DFT results

[HISS] SrPdMnSiGe (space group C2): calculated energy band gap = 0.00 eV
[MACE-MPA-0 (machine-learned potential)] rhombohedral Ca₂TlIO₆ (space group R3, #146): bulk modulus K = 80 GPa
[HSE06+D3(BJ)] trigonal Hf₂ZrS₂Se₄ (space group P3m1, #156) (remark: doubtful: it includes the strain energy of another functional's geometry): E_f = -1.64 eV atom⁻¹
[DFT (r2SCAN)] tetragonal Mg₆CuGa (space group I4/mmm, #139): density of states within about 0.2 eV of the Fermi energy = 0.320 states/eV per atom